First-principles data

Ba4 Br1 Cd4 Cl3 P4 (R3m); rev-vdW-DF2; energy relative to the composition-weighted average of BaCdPCl and BaCdPBr in their R3m forms: 1.144 meV/atom